Task: estimate the SOGGA11 result for RhSiS (space group P21/c) (remark: doubtful: it includes the strain energy of another functional's geometry).
Answer: E$_{form}$ -0.62 eV per atom